DFT results

Mg<sub>2</sub>Ge<sub>2</sub>S<sub>3</sub>Se [R-3m, #166]
functional: r2SCAN
heat of formation: -0.87 eV per atom

RuPt4Ni3 [I4/mmm]
functional: BEEF-vdW
remark: doubtful
heat of formation: -0.02 eV per atom